Calculated properties

| formula | space group | functional | result |
|---|---|---|---|
| GaAlS3 | Pnma | r2SCAN | Bader volume averaged over Ga sites 12.4 Å^3; Bader volume averaged over Al sites 4.7 Å^3; Bader volume averaged over S sites 28.6 Å^3 |
| ZrIr2Zn | P4/mmm | r2SCAN | bulk elastic modulus 219 GPa |
| Y3RuPt2In2Sn | Amm2 | r2SCAN | bulk elastic modulus 110 GPa |
| ScRuP | Pnma | r2SCAN | magnitude of e²qQ/h at the Ru site 65.3 MHz; Ru NQR frequency ν_NQR (highest line) 19.3 MHz; zz component of the P electric-field-gradient tensor in its principal axis system 1.21 ×10²¹ V/m²; P quadrupolar asymmetry parameter η_Q 0.18 |
| Nb2CrCo3 | R-3m | r2SCAN | rigidity modulus 80.3 GPa; E-modulus 210 GPa; ν 0.31; calculated density 8.72 g/cm^3; bulk modulus −V(∂P/∂V) 180 GPa; A_U 0.25 |
| K2MnI4 | P2_1/m | r2SCAN+U+rVV10 | energy above hull (E_hull) 17 meV/atom; calculated density 3.70 g/cm^3; DFT+SOC formation energy -1.299 eV atom⁻¹ |
| LaSc2Zr | Pmmm | r2SCAN | ε_2 at 3 eV excluding the intraband (Drude) term 14; ε_2 at 5 eV excluding the intraband (Drude) term 4.4 |
| Nb2Mo3 | P4/mmm | r2SCAN | bulk elastic modulus 234 GPa |
| Y3Pd12Sb | P4/mmm | r2SCAN | mean atoms-in-molecules (AIM) charge on Y 1.74 e; mean atoms-in-molecules (AIM) charge on Pd -0.49 e; mean atoms-in-molecules (AIM) charge on Sb 0.68 e |
| C19H12CoN4O4 | Cc | r2SCAN+rVV10 | magnetization M 0.07 μB per atom |
| CaFe6Al6 | Immm | r2SCAN | mean atoms-in-molecules (AIM) charge on Ca 1.27 e; mean atoms-in-molecules (AIM) charge on Fe -1.13 e; mean atoms-in-molecules (AIM) charge on Al 0.92 e |
| SrY12Ni6 | Im-3 | r2SCAN | free-carrier plasma energy without interband screening 1.03 eV; lowest plasmon frequency 11.71 eV; negative of the ratio of the real to the imaginary part of the permittivity at 633 nm 0.09; absorptance averaged over the solar spectrum in the opaque limit 42 %; T_vis of a 10 nm film 26 %; avg. Im ε_inter for λ from 800 to 2500 nm 40 |
| LaScMnGe2 | I-4m2 | r2SCAN | ΔE_f -0.78 eV atom⁻¹ |
| Mg3PtAu | Fmmm | r2SCAN | real relative permittivity (n² − k²) at 633 nm -13; imaginary part of the relative permittivity at 633 nm 13 |
| SrGaF6 | Fm-3m | r2SCAN | ε_2 at 0.5 eV excluding the intraband (Drude) term 7.7; ε_2 at 0.75 eV excluding the intraband (Drude) term 1.1; ε_2 at 1 eV excluding the intraband (Drude) term 0.09; ε_2 at 1.25 eV excluding the intraband (Drude) term 0.00; ε_2 at 1.5 eV excluding the intraband (Drude) term 0.00; ε_2 at 2 eV excluding the intraband (Drude) term 0.00 |
| YScZn3 | C2/m | r2SCAN | free-carrier plasma energy without interband screening 2.75 eV; minimum unscreened ħω_p over polarizations 2.09 eV; lowest plasmon frequency 12.73 eV; negative of the ratio of the real to the imaginary part of the permittivity at 633 nm 0.49; absorptance averaged over the solar spectrum in the opaque limit 38 %; T_vis of a 10 nm film 28 % |